| crystal | system | method | remark | result |
|---|---|---|---|---|
| reaction Ga(CF3)⁺(g) → Ga⁺(g) + CF3(g) | - | ωB97M-V//ωB97X-D3(BJ) | not checked against measurements | dissociation energy at 0 K 0.23 eV |
| the gas-phase dissociation MoCl(NCMe) → MoCl + MeCN | NCMe: acetonitrile | r²SCAN-D4//ωB97X-D3(BJ) | not checked against measurements; a ground state's spin is unsure | bond dissociation energy at 0 K 1.53 eV |
| a-In–Ga–Zn–O with cation ratio In:Ga:Zn = 2:1:2 | O atom (neighbours Ga at 1.96 Å (which has 4 O), Ga at 1.97 Å (5 O), In at 2.43 Å (6 O), In at 2.44 Å (7 O); 2.55 Å from the defect) at interstitial H (charge -1; as H on metal; nearest metals Ga at 1.7 Å, In at 1.9 Å, In at 3.0 Å, Ga at 3.0 Å and In at 3.2 Å) | r2SCAN meta-GGA | not checked against measurements; a learned potential made the glass; usually not the lowest form at this charge; without the cell's charged background, about 0.2 eV higher per unit of positive charge; with the core hole its sign may differ | initial-state O 1s binding-energy shift (relative to its element's mean in the defect-free film) -0.55 eV; initial-state O 1s binding-energy shift (relative to the same atom without the defect) -0.31 eV |
| Si(100)-(2×1), with one H on each dimer atom, then modified (added HCl: 0.8 per nm²) | recoil ejection of Cl from the surface, kick along the outward normal to the Cl atom, which has 1 Cl-Si bond to the surface and is outermost, 1.18 nm² cell at 0 K | HSE06 on r²SCAN geometries | the same calculation in r2SCAN missed its lab check on differences between elements' cohesive energies | frozen-atom removal energy (to take neutral Cl far away with every atom frozen) 4.16 eV |